1. NaLi2Nb3O6 [Cm]: DFT (PBEsol) compression modulus 156 GPa
2. In4BiSb3 [P-43m], uniaxially strained by +0.8% along [001]: DFT (r2SCAN) lowest optical-branch frequency at the BZ center (negative for an imaginary mode) 33.76 cm-1